{"formula": "amorphous HfO2 on amorphous Al2O3", "case": "Hf atom (bonded to 5 O at 1.97 to 2.11 Å; 6.0 Å from the defect's centre; 0.8 Å into the amorphous HfO2 from the interface) at interstitial H (charge +1; 1.9 Å into the amorphous Al2O3 from the interface) in a stack", "xc": "HSE06 hybrid DFT", "remark": "one small model of the interface", "IAO partial charge on Hf in the ground state [e]": 1.63}